Compound	Symmetry	System	Theory	Remark	Result
amorphous phase of In-Ga-Zn-O with 1:4:1 cation stoichiometry	-	Ga atom (bonded to 5 O; to 6 O without the defect; 2.25 Å from the defect) at an O vacancy holding one H (charge -1; as H on metal; the missing O was bonded to 3 Ga; nearest metals Ga at 1.8 Å, Ga at 2.0 Å, Ga at 2.3 Å, In at 2.8 Å and Ga at 2.9 Å)	LAK on r2SCAN geometries	such values missed their lab check; a learned potential made the glass; metals trap two of the electrons, and in HSE06 such forms are almost never as stable as charge +1; includes a lasting rearrangement of the glass	quadrupole coupling C_Q of ⁷¹Ga -15.8 MHz
a 5-layer stack of WSe2 in AbA BaB AcA CbC BcB stacking	-	sites lettered from the bottom, anions in capitals	rev-vdW-DF2	not checked against measurements	valence band maximum relative to the vacuum above -5.126 eV; conduction band minimum relative to the vacuum above -4.106 eV
Co(CO)4(ads) → Co(CO)3(ads) + CO(ads) on mixed-terminated (Al/Co) CoAl(110)	-	-	optB88-vdW//rev-vdW-DF2	this method puts whole depositions too far uphill	reaction energy (each species adsorbed separately) -0.86 eV
4H-SiC	-	gadolinium-for-carbon substitution, on the 2a site with 4 Si neighbours at a mean 1.89 Å	G0W0@r2SCAN + r2SCAN relaxation energies	an unsure finite-size correction; the host's gap may be too narrow; not converged with the cell's size; not checked against measurements; 4f levels left out	transition level above valence band (+4/+3) 0.63 eV; transition level above valence band (+3/+2) 1.31 eV
low-density amorphous InGaZnO4 (5.53 g/cm³) with one O atom replaced by N	-	at an O site originally bonded to Ga at 1.86 Å, Zn at 1.96 Å, In at 2.11 Å	r2SCAN	a learned potential made the glass; not checked against measurements, and a related check on crystals missed; one site in one model	transition level above valence band (+1/-1) 0.82 eV
Ta(110) with Ge on 1/4 of the lattice sites of the first layer	-	-	PBEsol	the clean slab's structure differs between functionals; the added element's arrangement is assumed	work function 4.36 eV
Si–O bond scission in Si(OSiH3)2(OCH3)-OSiH3, a molecular model of SiO2, via acidic hydrolysis with H3O⁺ in water	-	3 further explicit waters, etchant at 1 mol/L, associative path	ωB97M-V/SMD//B3LYP-D4	this method missed its lab check; probably too high, as the hydronium must stay beside the bond	Gibbs energy barrier at 25 °C (largest rise from the reactants or any minimum reached first) 88.7 kJ/mol; log10 of the Eyring rate per bond in s⁻¹ (25 °C, 1 mol/L of etchant) -2.7; log10 of the second-order Eyring rate constant per bond in L mol⁻¹ s⁻¹ (25 °C, dilute limit) -2.7
wurtzite-structure (B4) CoO(0001) with 5.7 bridging OH per nm², standing in for the native oxide of cobalt	-	reaction O-H* + Ru(EtCp)2 → O-Ru(EtCp)* + EtCpH (Ru(EtCp)2 = bis(ethylcyclopentadienyl)ruthenium) at a full inhibitor layer of aniline (bound by aniline + OH* → C6H6N* + H2O; 3.6 per nm²), less one molecule per cell,, 1.40 nm² cell, gas at 10 Pa	transition-state theory on r2SCAN+rVV10	not checked against measurements; the reference layer relaxed to a lower form; with estimated vibrations	log10 of the prefactor of the reaction from the adsorbed state in s⁻¹ (250 °C) 13.3; log10 of the rate constant of the reaction from the adsorbed state in s⁻¹ (250 °C) -17.6
rutile TiO2 codoped with 1 Al_Ti and 1 Ta_Ti per 8 f.u.	-	lowest arrangement found, (101) film clamped to the lattice of IrO2, space group P1, the ideal rutile cell's axes, single domain at 0 K and fixed strain	r2SCAN+rVV10 with PBEsol's Born charges and ε∞	this method missed its lab check; for one orientation of the dopants; undoped rutile TiO2 comes out much too soft	permittivity between fields of ±1 MV/cm (normal to the film) 104; polarization induced by 1 MV/cm (normal to the film, in the stiffer sense) 8.61 μC/cm²; energy density stored at 1 MV/cm (normal to the film, in the stiffer sense) 4.17 J/cm³
Sc2RuSi2	C2/m	r2SCAN structure, axes b < c < a	PBEsol + Boltzmann transport with a constant mean free path	the same calculation in r2SCAN missed its lab check; a component's sign depends on the scattering that is assumed; so anisotropic that a polycrystal's value can lie far from the mean	ordinary weak-field Hall coefficient at 295 K (negative if electron-like) (averaged over directions) 0.781 ×10⁻¹⁰ m³/C
hydroxylated wurtzite ZnO(0001), with 5.6 bridging OH per nm²	-	reaction O-ZnEt* → O-ZnH* + CH2=CH2 (β-hydride elimination; following O-H* + ZnEt2 → O-ZnEt* + C2H6; the grafted Zn is bonded to one O and one OH of the surface), 1.08 nm² cell	transition-state theory on rev-vdW-DF2//r2SCAN+rVV10	not checked against measurements; the polar slab has an unscreened field	log10 of the rate constant of crossing the barrier in s⁻¹ (100 °C) -9.0; log10 of the rate constant of crossing the barrier in s⁻¹ (200 °C) -4.5; log10 of the rate constant of crossing the barrier in s⁻¹ (300 °C) -1.6; log10 of the rate constant of crossing the barrier in s⁻¹ (400 °C) 0.5
amorphous-phase TaSi2	-	melt-quenched	PBEsol	a learned potential made the glass	shortest distance from Ta to the nearest Ta 2.77 Å; shortest distance from Ta to the nearest Si 2.42 Å; shortest distance from Si to the nearest Si 2.30 Å
wurtzite AlN	-	arsenic-for-aluminum substitution, neutral	r2SCAN + T-matrix	not checked against measurements	resonant phonon-scattering frequency 3.5 THz
Si(001)/SiO2/HfO2 structure with aluminum incorporated in the gate dielectric	-	O atom (bonded to 2 Si at 1.63 to 1.65 Å with an angle of 147°; 1.6 Å from the defect's centre; 0.1 Å into the Si from the Si/SiO2 interface at the channel's upper face) at a Si dangling bond (backed by two Si and one O) (charge 0; spin moment 1 μB; 0.6 Å into the Si from the Si/SiO2 interface at the channel's upper face) in a stack	PBEsol ΔSCF on HSE06 geometries	atoms' shifts narrowly missed their lab check; one small model of the interface; the mean of any spin-split line	core-level O 1s binding-energy shift (relative to the same atom without the defect) -0.08 eV
bare W(110)	-	reaction HfCp(NMe2)3 → C11H22HfN3* + H* (by C-H scission; HfCp(NMe2)3 = (cyclopentadienyl)tris(dimethylamido)hafnium) at a full inhibitor layer of butanal (bound by butanal → C4H7O* + ½ H2; 4.0 per nm²), less one molecule per cell,, 1.48 nm² cell	rev-vdW-DF2//r2SCAN+rVV10	not checked against measurements; other bonds change too	reaction energy (from the separated reactants to the adsorbed products) -1.68 eV
oxidative attack of aqueous HO2⁻ on the Ge–Si bond of the GeH2(SiH3)–SiH3 cluster model of SiGe	-	6 further explicit waters, etchant at 1 mol/L, multistep oxidation	r2SCAN-D4/SMD//B3LYP-D4	this method missed its lab check; the change with temperature is unreliable; ωB97M-V's barriers for Ge and SiGe are far above those from measured etch rates	log10 of the Eyring rate per bond in s⁻¹ (80 °C, 1 mol/L of etchant) 6.3